Simulation summary

r2SCAN meta-GGA gives Na<sub>3</sub>LuO<sub>2</sub>F<sub>2</sub> [#166] a frequency shift per unit pressure of the highest Gamma-point phonon of 5.39 cm⁻¹ per GPa, a Gruneisen parameter of the highest-frequency Gamma-point phonon of 0.75, a pressure derivative of the highest Raman-active phonon frequency of 5.39 cm⁻¹ per GPa, a lowest mode Grüneisen parameter among Γ-point phonons above 50 cm⁻¹ of 0.71, a bulk modulus K under hydrostatic loading of 72 GPa and a maximum zone-center phonon frequency without the nonanalytic correction of 522 cm-1.
r2SCAN, from the optical spectrum gives LiMgGa [#62] a plasma frequency ω<sub>p</sub> of the free electrons of 4.68 eV.